Calculated properties

V₃Co₂NiSi₃ (P3m1), neutral vacant Si site (Va_Si) (next to 1 Co and 3 Ni), supercell of 36 atoms by DFT (PBE) → electronic density of states near the Fermi level (within about 0.4 eV) 0.685 states/eV per atom, near-E_F spin polarization 4.75 %, net μ_spin per cell 1.133 μB, largest single-site spin moment (m_max) 0.435 μB